a search for surface states (r²SCAN+rVV10) run on MgBe₄Se₂S₃ (C2, no. 5) (remark: may differ on a face or cut of like energy) finished: calculated band gap narrowing due to unoccupied surface states = 0.17 eV, calculated extent of occupied surface states into the band gap = 0.00 eV, calculated part of the energy gap Eg taken up by surface states = 0.17 eV
a search for surface states (r²SCAN) run on CuPt-ordered Ga₀.₅Al₀.₅As (remark: may differ on a face or cut of like energy) finished: calculated band gap narrowing due to unoccupied surface states = 0.05 eV, calculated extent of occupied surface states into the band gap = 0.00 eV, calculated part of the energy gap Eg taken up by surface states = 0.05 eV
a search for surface states (r²SCAN) run on SrMgC₄ (P4₂/nnm, no. 134) (remark: may differ on a face or cut of like energy) finished: calculated band gap narrowing due to unoccupied surface states = 0.05 eV, calculated extent of occupied surface states into the band gap = 0.67 eV, calculated part of the energy gap Eg taken up by surface states = 0.72 eV
a search for surface states (r²SCAN) run on ZnInAl4As5Te (Pmn21) finished: calculated band gap narrowing due to unoccupied surface states = 0.03 eV, calculated extent of occupied surface states into the band gap = 0.00 eV, calculated part of the energy gap Eg taken up by surface states = 0.03 eV
a search for surface states (r²SCAN) run on ZnO2 (Pa-3) finished: calculated band gap narrowing due to unoccupied surface states = 0.30 eV, calculated extent of occupied surface states into the band gap = 0.12 eV, calculated part of the energy gap Eg taken up by surface states = 0.42 eV
a search for surface states (r²SCAN+rVV10) run on MgZn₂Be₃Te₆ (Pna2₁, no. 33) (remark: may differ on a face or cut of like energy) finished: calculated band gap narrowing due to unoccupied surface states = 0.05 eV, calculated extent of occupied surface states into the band gap = 0.00 eV, calculated part of the energy gap Eg taken up by surface states = 0.05 eV
a search for surface states (r²SCAN+rVV10) run on Ho2OCl3 (C2/m) (remark: 4f levels left out) finished: calculated band gap narrowing due to unoccupied surface states = 0.00 eV, calculated extent of occupied surface states into the band gap = 0.01 eV, calculated part of the energy gap Eg taken up by surface states = 0.01 eV
a search for surface states (r²SCAN+rVV10) run on CaPbS2 (Fd-3m) finished: calculated band gap narrowing due to unoccupied surface states = 0.00 eV, calculated extent of occupied surface states into the band gap = 0.00 eV, calculated part of the energy gap Eg taken up by surface states = 0.00 eV